First-principles data

## zero-bias MIM junction of FE Hf0.5Zr0.5O2(111) (Pca2_1) with Ru(0001) on both sides, 6 cation planes thick, ordered alloy, hcp Ru strained to fit the film, abrupt single-domain model, polarization counted from cubic fluorite, with Mo in place of all the outermost cations and 1 O added for each outermost cation at its top interface, polarized toward the top interface, at the interface that the polarization points toward
r²SCAN+rVV10 results
remark: not checked against measurements; the film became distorted at an interface; the film reconstructed here
number of contacts per unit area between film O and electrode Ru atoms: 15.5 per nm²
minimum distance between O in the film and Ru in the electrode: 1.91 Å
avg. contact length, film O to electrode Ru: 2.04 Å
number of contacts per unit area between film Mo and electrode Ru atoms: 15.5 per nm²
minimum distance between Mo in the film and Ru in the electrode: 3.32 Å
avg. contact length, film Mo to electrode Ru: 3.45 Å